First-principles data

NiSnNb<sub>2</sub>O<sub>8</sub> (C2/m, no. 12), (001) plane strained biaxially by +0.5% | DFT (PBE) | longest O–X distance (X = first-shell neighbor): 2.153 Å | relative change in the (001) interplanar spacing: -0.328 %
LiNbO<sub>3</sub> (C2/m, no. 12), (010) plane strained biaxially by -2.25% | DFT (PBE) | longest O–X distance (X = first-shell neighbor): 2.080 Å | relative change in the (010) interplanar spacing: 0.872 %
HfGeO4 (Cmmm), +1% biaxial strain in the (001) plane | DFT-LDA | longest O–X distance (X = first-shell neighbor): 2.094 Å | relative change in the (001) interplanar spacing: -0.622 %
ordered W<sub>0.5</sub>Mo<sub>0.5</sub>O<sub>3</sub>, two-dimensional crystal | DFT (PBE) (remark: doubtful) | longest O–X distance (X = first-shell neighbor): 2.072 Å
K2WO4 (C2/m), +1.6% biaxial strain in the (001) plane | DFT (PBEsol) | longest O–X distance (X = first-shell neighbor): 1.787 Å | relative change in the (001) interplanar spacing: -0.751 %
KLaRu<sub>2</sub>O<sub>6</sub> (Amm2, no. 38), (001) plane strained biaxially by +1.5% | DFT (PBEsol) | longest O–X distance (X = first-shell neighbor): 2.068 Å | relative change in the (001) interplanar spacing: -1.524 %
Sr<sub>2</sub>RuO<sub>2</sub>S<sub>2</sub> (Imm2, no. 44), uniaxial [001] strain of +1.5% | DFT (PBE) | longest O–X distance (X = first-shell neighbor): 2.013 Å | average transverse strain: -0.321 %
LaLuY<sub>2</sub>O<sub>6</sub> (Pm, no. 6), uniaxial [010] strain of -2% | DFT (r2SCAN) | longest O–X distance (X = first-shell neighbor): 3.077 Å | average transverse strain: 1.001 %
BaPbO<sub>2</sub> (Pma2, no. 28), uniaxial [100] strain of +3% | rev-vdW-DF2 | longest O–X distance (X = first-shell neighbor): 2.249 Å | average transverse strain: -0.804 %
GeSi2O6 (C222), +2% biaxial strain in the (100) plane | DFT (PBEsol) | longest O–X distance (X = first-shell neighbor): 1.739 Å | relative change in the (100) interplanar spacing: -1.947 %
Ca2V2O5 (Pbam) | DFT (PBE) (remark: not the ground state) | longest O–X distance (X = first-shell neighbor): 1.954 Å
orthorhombic perovskite BaTiO<sub>3</sub>, (100) plane strained biaxially by +1% | DFT (PBEsol) | longest O–X distance (X = first-shell neighbor): 1.978 Å | relative change in the (100) interplanar spacing: -0.660 %
HfTi3O8 (Immm), -0.75% uniaxial strain along [010] | DFT (PBE) | longest O–X distance (X = first-shell neighbor): 2.078 Å | average transverse strain: 0.109 %
Ba<sub>3</sub>HfZr<sub>2</sub>O<sub>9</sub> (Cmmm, no. 65), (001) plane strained biaxially by +1.5% | DFT (PBEsol) | longest O–X distance (X = first-shell neighbor): 2.132 Å | relative change in the (001) interplanar spacing: -0.727 %
W<sub>2</sub>MoO<sub>9</sub> (Cmmm, no. 65) | DFT (PBEsol) | longest O–X distance (X = first-shell neighbor): 1.904 Å
Ti<sub>2</sub>TaNbO<sub>8</sub> (Pm, no. 6), (100) plane strained biaxially by +0.8% | DFT (PBEsol) | longest O–X distance (X = first-shell neighbor): 2.099 Å | relative change in the (100) interplanar spacing: -1.056 %
Sn<sub>5</sub>O<sub>6</sub> (P2<sub>1</sub>/c, no. 14), uniaxial [001] strain of +2.4% | rev-vdW-DF2 | longest O–X distance (X = first-shell neighbor): 2.152 Å | average transverse strain: -0.896 %
Ba2CaTi3O9 (Amm2), +0.75% biaxial strain in the (001) plane | DFT (PBE) | longest O–X distance (X = first-shell neighbor): 2.005 Å | relative change in the (001) interplanar spacing: -0.456 %
BaSrRu<sub>2</sub>O<sub>6</sub> (Imm2, no. 44), uniaxial [010] strain of -1.5% | DFT (PBEsol) | longest O–X distance (X = first-shell neighbor): 1.997 Å | average transverse strain: 0.418 %
θ-Al<sub>2</sub>O<sub>3</sub>, (001) plane strained biaxially by -0.8% | DFT (PBEsol) | longest O–X distance (X = first-shell neighbor): 1.990 Å | relative change in the (001) interplanar spacing: 0.457 %
ScAlO<sub>3</sub> (Cm, no. 8), (100) plane strained biaxially by -2% | DFT (PBE) | longest O–X distance (X = first-shell neighbor): 2.148 Å | relative change in the (100) interplanar spacing: 2.118 %
TiSi<sub>2</sub>O<sub>6</sub> (C2, no. 5), (001) plane strained biaxially by +1.5% | DFT (PBE) | longest O–X distance (X = first-shell neighbor): 1.820 Å | relative change in the (001) interplanar spacing: -0.560 %
TaNbO<sub>5</sub> (Pmn2<sub>1</sub>, no. 31), uniaxial [001] strain of +1.5% | DFT (r2SCAN) | longest O–X distance (X = first-shell neighbor): 2.265 Å | average transverse strain: -0.502 %
TaVO<sub>5</sub> (P2<sub>1</sub>/m, no. 11), (001) plane strained biaxially by +1.2% | PBE+D3(BJ) | longest O–X distance (X = first-shell neighbor): 2.086 Å | relative change in the (001) interplanar spacing: -1.210 %
BaSrHfTiO6 (Pmmm), -2% uniaxial strain along [001] | DFT (PBEsol) | longest O–X distance (X = first-shell neighbor): 2.056 Å | average transverse strain: 0.524 %
La<sub>2</sub>SO<sub>6</sub> (C2/c, no. 15), (010) plane strained biaxially by -0.8% | DFT (PBE) | longest O–X distance (X = first-shell neighbor): 2.466 Å | relative change in the (010) interplanar spacing: 0.819 %
LiCuAg<sub>6</sub>O<sub>4</sub> (C2, no. 5), (010) plane strained biaxially by +1% | DFT (PBE) | longest O–X distance (X = first-shell neighbor): 2.170 Å | relative change in the (010) interplanar spacing: -1.454 %
Si<sub>2</sub>CO<sub>6</sub> (C2, no. 5), at a pressure of 10 GPa | DFT (PBEsol) | longest O–X distance (X = first-shell neighbor): 1.605 Å | volume strain ε<sub>V</sub>: -9.791 %
IrMoO<sub>5</sub> (Amm2, no. 38), (001) plane strained biaxially by +1.6% | DFT (PBEsol) (remark: doubtful) | longest O–X distance (X = first-shell neighbor): 2.043 Å
CsLuC<sub>2</sub>O<sub>6</sub> (C2/c, no. 15), uniaxial [100] strain of -2% | DFT (r2SCAN) | longest O–X distance (X = first-shell neighbor): 1.290 Å | average transverse strain: 0.574 %
HfTiO4 (Pc), +0.5% biaxial strain in the (001) plane | DFT (PBE) | longest O–X distance (X = first-shell neighbor): 2.183 Å | relative change in the (001) interplanar spacing: -0.491 %
TiVO<sub>4</sub> (P2<sub>1</sub>/c, no. 14), (001) plane strained biaxially by -0.5% | DFT (r2SCAN) | longest O–X distance (X = first-shell neighbor): 1.976 Å | relative change in the (001) interplanar spacing: 0.406 %